Simulation summary

| Compound | Symmetry | System | Method | Result |
|---|---|---|---|---|
| MgTiCuZn | F-43m | +3% biaxial strain in the (110) plane | SevenNet-l3i5 (machine-learned potential) | strain energy per atom 12.53 meV per atom; mean biaxial stress (tension positive) 4.050 GPa |
| PtCoO2 | R-3m | +2.4% biaxial strain in the (0001) plane | GGA-PBEsol | strain energy per atom 15.54 meV per atom; mean biaxial stress (tension positive) 9.896 GPa |
| MgCaSeS | Amm2, no. 38 | uniaxially strained by -3.6% along [010] | GGA-PBEsol | strain energy per atom 6.246 meV per atom; uniaxial stress (+ tensile, − compressive) -2.421 GPa |
| cesium lithium bismuth bromide (CsLi₂BiBr₆) | R3̄, no. 148 | +0.5% biaxial strain parallel to (101̄0) | GGA-PBEsol | strain energy per atom 0.137 meV per atom; mean biaxial stress (tension positive) 0.122 GPa |
| RbHgScF6 | P312 | +1.2% uniaxial strain along [11-20] | vdW-DF-C09 | strain energy per atom 0.191 meV per atom; uniaxial stress (+ tensile, − compressive) 0.304 GPa |
| C | Fd-3m | +1.5% shear strain between [110] and [001] | GGA-PBEsol | strain energy per atom 2.259 meV per atom; σ_shear 8.588 GPa |
| HfTiSn2C4 | P3m1 | -1% biaxial strain in the (11-20) plane | PET-OMAD-S (machine-learned potential) | strain energy per atom 2.322 meV per atom; mean biaxial stress (tension positive) -2.400 GPa |
| TeSe₂ | C2, no. 5 | -1.5% biaxial strain parallel to (010) | rev-vdW-DF2 | strain energy per atom 2.700 meV per atom; mean biaxial stress (tension positive) -1.045 GPa |
| B6P2AsSb3 | P3m1 | -1.6% biaxial strain in the (10-10) plane | PET-MAD-S 1.6 (machine-learned potential) | strain energy per atom 7.967 meV per atom; mean biaxial stress (tension positive) -5.483 GPa |
| AcCsSeTe | R3m, no. 160 | uniaxially strained by -1.6% along [0001] | r²SCAN | strain energy per atom 1.176 meV per atom; uniaxial stress (+ tensile, − compressive) -0.549 GPa |
| PbLi₂GeS₃Se | Cm, no. 8 | +1% biaxial strain parallel to (010) | GGA-PBEsol | strain energy per atom 0.943 meV per atom; mean biaxial stress (tension positive) 0.707 GPa |
| Ca₄OS₃ | Pmn2₁, no. 31 | [100]–[010] shear strain: +3.6% | BEEF-vdW | strain energy per atom 0.448 meV per atom; σ_shear 0.151 GPa |
| WSSe | R3m, no. 160 | +1.5% biaxial strain parallel to (0001) | r²SCAN+rVV10 | strain energy per atom 7.085 meV per atom; mean biaxial stress (tension positive) 3.904 GPa |
| AgAlS2 | R-3m | +2% biaxial strain in the (0001) plane, other dimensions held | GGA-PBEsol | strain energy per atom 6.462 meV per atom; mean biaxial stress (tension positive) 2.716 GPa |
| palmierite-type barium orthovanadate | - | uniaxial [11̄00] strain of +1.5%, laterally clamped | r²SCAN | strain energy per atom 1.202 meV per atom; uniaxial stress (+ tensile, − compressive) 1.589 GPa |
| cesium cadmium thallium chloride (CsCdTlCl₆) | P312, no. 149 | -0.75% biaxial strain parallel to (0001) | GGA-PBEsol | strain energy per atom 0.346 meV per atom; mean biaxial stress (tension positive) -0.220 GPa |